Simulation summary

Task: estimate the revPBE result for cubic scandium oxide.
Answer: formation energy -3.4 eV/atom
In experiments on Sc2O3 (Ia-3), the formation enthalpy is -1909 kJ/mol (cubic).